Simulation summary

orthorhombic Cu1 Rh5 Sc6 (Immm) by r²SCAN => real dielectric function ε1(633 nm) -5.5, imaginary permittivity ε″ at 633 nm 10
monoclinic Ca1 Mg11 Pd1 (C2/m) by r²SCAN => real dielectric function ε1(633 nm) -20, imaginary permittivity ε″ at 633 nm 14
orthorhombic Ag1 In3 La2 Pd2 Y1 (Amm2) by r²SCAN => real dielectric function ε1(633 nm) -0.41, imaginary permittivity ε″ at 633 nm 20
rhombohedral Ir2 Ta3 V3 (R32) by r²SCAN => real dielectric function ε1(633 nm) -3.7, imaginary permittivity ε″ at 633 nm 43
Pt9In2Sn (P4/mmm) by r²SCAN => real dielectric function ε1(633 nm) 2.6, imaginary permittivity ε″ at 633 nm 43
ScMg2Bi (P4/mmm) by r²SCAN => real dielectric function ε1(633 nm) 0.25, imaginary permittivity ε″ at 633 nm 16
rhombohedral Ir1 Pd2 Sc4 (R-3m) by r²SCAN => real dielectric function ε1(633 nm) -1.6, imaginary permittivity ε″ at 633 nm 13
Ba2Pt4AgGa3 (P-4m2) by r²SCAN => real dielectric function ε1(633 nm) -4.1, imaginary permittivity ε″ at 633 nm 15
monoclinic Co4 Si5 (P2₁/m) by r²SCAN => real dielectric function ε1(633 nm) 12, imaginary permittivity ε″ at 633 nm 17
Sc7SiS5 (Cmcm) by r²SCAN => real dielectric function ε1(633 nm) -4.6, imaginary permittivity ε″ at 633 nm 7.5
tetragonal Bi1 N1 Sr2 Zn1 (P4/mmm) by r²SCAN => real dielectric function ε1(633 nm) 8.8, imaginary permittivity ε″ at 633 nm 7.7
orthorhombic Au6 Sc1 Y1 (Pmm2) by r²SCAN => real dielectric function ε1(633 nm) -5.6, imaginary permittivity ε″ at 633 nm 14
La2Cu3Ge5 (Ibam) by r²SCAN => real dielectric function ε1(633 nm) -2.7, imaginary permittivity ε″ at 633 nm 24
monoclinic As2 Ba2 P1 Sn2 (C2/m) by r2SCAN+rVV10 => real dielectric function ε1(633 nm) 12, imaginary permittivity ε″ at 633 nm 11
BaCa2Zn3 (P4/mmm) by r²SCAN => real dielectric function ε1(633 nm) -8.9, imaginary permittivity ε″ at 633 nm 10
monoclinic Ga2 Ge4 Sr3 (C2/m) by r²SCAN => real dielectric function ε1(633 nm) 11, imaginary permittivity ε″ at 633 nm 10
tetragonal Au1 N1 Pd1 Sr2 (P4/mmm) by r²SCAN => real dielectric function ε1(633 nm) 4.9, imaginary permittivity ε″ at 633 nm 6.0
hexagonal Sc1 Si1 Ti1 (P-62m) by r²SCAN => real dielectric function ε1(633 nm) 3.1, imaginary permittivity ε″ at 633 nm 16
Ho4NiGa12 (Im-3m) by r²SCAN => real dielectric function ε1(633 nm) -5.0, imaginary permittivity ε″ at 633 nm 33
Li2Ba3TaO6 (P-3m1) by r²SCAN => real dielectric function ε1(633 nm) 3.4, imaginary permittivity ε″ at 633 nm 0.44
orthorhombic Ba3 In2 Sn2 (Immm) by r²SCAN => real dielectric function ε1(633 nm) 10, imaginary permittivity ε″ at 633 nm 17
La2AgAuZn4 (Amm2) by r²SCAN => real dielectric function ε1(633 nm) -4.7, imaginary permittivity ε″ at 633 nm 23
rhombohedral Ca1 Ni2 Sn1 (R-3m) by r²SCAN => real dielectric function ε1(633 nm) 0.48, imaginary permittivity ε″ at 633 nm 8.5
orthorhombic Bi2 Mg1 (Cmcm) by r2SCAN+rVV10 => real dielectric function ε1(633 nm) -21, imaginary permittivity ε″ at 633 nm 20